Computed values

W9InAs2 (P4/mmm, No. 123) | r²SCAN | formation energy per atom 0.0 eV per atom
Bi2O3 (Fd-3m) | r²SCAN | computed band gap 3.1 eV; vs lab value: Bi2O3 (α): band gap = 2.85 eV (indirect)
Ba2IrSbO6 (Fm-3m, No. 225) | HSE | computed Eg^dir 0.98 eV | computed Eg^SOC 1.08 eV | density 8.53 g/cm^3 | decomposition energy ΔEd (compound minus competing phases) 78 meV per atom
SrPdF6 (R-3, No. 148) | r2SCAN+rVV10 | density 4.40 g/cm^3 | decomposition energy ΔEd (compound minus competing phases) 58 meV per atom | cohesive energy (E_coh) 4.03 eV per atom
ScMg2Ir2 (I4/mmm, No. 139) | r²SCAN | formation energy per atom -0.7 eV per atom
TeSO6 (C2/m, No. 12) | r2SCAN+D4 | total magnetic moment per atom 0.0 μB per atom
ZnAlPS (Pna2_1, No. 33) | r²SCAN | computed band gap 2.9 eV
MgMo3F20 (P-1, No. 2), (021) facet | HSE06, as a correction to r2SCAN+U+rVV10 (remark: about 0.8 eV more on a face of like energy) | ionization energy I from DFT-HSE06 10.86 eV | E_vac − E_CBM (HSE06, most stable face) 7.01 eV
Ru15IrSi16 (Fm-3m, No. 225), dilute-limit Ir incorporation | r²SCAN | dissolution energy of the dopant -0.19 eV | dopant solution enthalpy ΔH_sol at the solid solubility limit 0.75 eV | dopant relaxation volume 1.8 Å^3
Hg4P2Se3 (P2221) | r²SCAN | shear modulus μ 14 GPa | Young's modulus 38 GPa
Si4O7Te (Cmc21) | HSE | computed Eg^dir 4.55 eV
LaBiO2Te (I4mm, No. 107) | r2SCAN+rVV10 | atomic volume 21 A^3/atom